Simulation summary

crystal & symmetry & system & functional & remark & result \\
\hline
RhAl$_6$Ge$_2$ & P$\bar{6}$2m & (10$\bar{1}$0) surface, slab thickness = 5.8 Å & LDA & - & density of states within about 0.2 eV of the Fermi energy 0.395 states/eV per atom \\
Cu$_{11}$In$_9$ & P2/m & - & PBEsol & - & density of states within about 0.4 eV of the Fermi energy 0.254 states/eV per atom \\
Hf$_2$TiN$_3$ & P2$_1$/m & zirconium-for-hafnium substitution (ZrHf) (site 1 of 2), x_Zr = 12.5% & r2SCAN & - & density of states within about 0.4 eV of the Fermi energy 0.357 states/eV per atom \\
MgMn$_2$Pd$_5$ & C2/m & zinc-for-palladium substitution (ZnPd) (next to 2 Mg, 4 Mn and 6 Pd), 1 in every 20 substituted & r²SCAN+rVV10 & - & density of states within about 0.4 eV of the Fermi energy 0.360 states/eV per atom; spin polarisation near the Fermi level 0.93 %; total spin moment per cell 0.210 Bohr magnetons; largest local magnetic moment (spin contribution) 4.203 Bohr magnetons \\
LaZrPd2Sb2 & P-3m1 & - & PBEsol & - & density of states within about 0.2 eV of the Fermi energy 0.546 states/eV per atom; G$_H$ 39.79 GPa; E$_{VRH}$ 105.8 GPa; C11 197.3 GPa; C12 86.24 GPa; C13 69.97 GPa \\
AcBi2Li2Rb (11-20) & P-3m1 & film thickness 9.8 Å & HSE06 & - & theoretical VBM–CBM gap 1.05 eV \\
LaAu4Sb & F-43m & neutral La vacancy, 24-atom cell & WC & - & density of states within about 0.4 eV of the Fermi energy 0.371 states/eV per atom \\
Mg$_8$C$_8$GeN$_{15}$ & P1 & middle dopant–dopant configuration & HSE06 & doubtful: it includes the strain energy of another functional's geometry & pairwise interaction energy ΔE$_{int}$ (positive = repulsive) -2.698 eV \\
La$_2$H$_5$ & I4$_1$/amd & - & PBEsol & - & cell parameter a 5.509 Å; cell length c 11.23 Å; ρ$_{calc}$ 5.511 g/cm3; mean nearest-neighbour distance 2.388 Å; shortest interatomic distance 2.376 Å \\
CsCdBiBr$_6$ & P312 & (11$\bar{2}$0) surface, slab thickness = 3.6 Å & HSE06 & - & conduction band minimum below the vacuum level 3.60 eV \\
RhNiZn$_2$ & Fm$\bar{3}$m & (110) surface, slab thickness = 4.1 Å & LDA & doubtful: it includes the strain energy of another functional's geometry & surface energy γ 2.00 J/m2 \\
Ag$_3$BiSe$_4$ & I$\bar{4}$2m & sodium-for-silver substitution (NaAg) (site 1 of 2), 1 in every 12 substituted & PET-OMat-S (machine-learned potential) & - & substitutional energy -1.30 eV \\
Ta$_4$W$_3$Ir & Pmmm & hafnium-for-tantalum substitution (HfTa) (next to 8 W), x_Hf = 12.5% & r2SCAN & - & density of states within about 0.4 eV of the Fermi energy 0.523 states/eV per atom \\
PtPd$_3$Ag$_2$ & P2$_1$/m & - & HSE06 & - & theoretical VBM–CBM gap 0.00 eV \\
Ta$_5$W$_6$Mo & Immm & (001) surface, slab thickness = 13.5 Å & r2SCAN & - & work function φ 4.79 eV \\
Fe$_3$Al$_4$ & I4/mmm & zinc-for-iron substitution (ZnFe) (9-fold site), 1 in every 15 substituted & PBEsol & - & density of states within about 0.4 eV of the Fermi energy 0.533 states/eV per atom; spin polarisation near the Fermi level 4.69 %; total spin moment per cell 14.86 Bohr magnetons; largest local magnetic moment (spin contribution) 1.920 Bohr magnetons \\
HfTaV2S8 & P2/m & sheet, 1 layer & r²SCAN+D3(BJ) & - & mean nearest-neighbour distance 2.419 Å; vertical distance between the top and bottom atoms 2.946 Å; cell parameter a 3.422 Å; lattice constant b 11.86 Å \\
Mg$_5$Zr$_4$ & - & (101)-oriented film, ~8 Å thick ({103} of the parent tetragonal lattice) & HSE06 & doubtful: this k-mesh is coarse for a metal & work function φ 3.65 eV \\
Ag$_2$CdGeS$_4$ & I$\bar{4}$2m & (100) surface, slab thickness = 5.6 Å & PBEsol & - & surface energy γ 0.62 J/m2 \\
MgZr$_3$Ti$_2$ & P4/mmm & (110) surface, slab thickness = 4.3 Å & PBEsol & - & work function φ 3.76 eV \\
Bi$_2$InFeO$_6$ & R3 & - & HSE06 & - & theoretical width of the largest electronic gap close to E$_F$ 3.180 eV; theoretical gap between the highest occupied and lowest unoccupied levels 3.180 eV; largest local magnetic moment (spin contribution) 4.195 Bohr magnetons \\
CuSO$_4$ & P$\bar{4}$2c & (101) surface, slab thickness = 3.9 Å & r2SCAN & doubtful: it includes the strain energy of another functional's geometry & surface energy γ 0.15 J/m2 \\
Cr$_3$Ni$_5$ & Cmmm & - & PBEsol & doubtful & cell parameter a 6.954 Å; lattice constant b 7.204 Å; cell length c 3.436 Å \\
ZrSnTe$_4$ & P2/m & - & HISS & - & theoretical VBM–CBM gap 0.00 eV \\